{"compound": "GaCdTiMg", "space_group": "Pmmm", "system": "-0.5% equibiaxial strain in (010)", "method": "GGA-PBEsol", "volume [Å³ per atom]": 17.3}
{"compound": "Al5RhNi2", "space_group": "P2", "method": "SevenNet-l3i5 (machine-learned potential)", "lowest optical phonon at the zone centre (negative if imaginary) [cm⁻¹]": 53.02}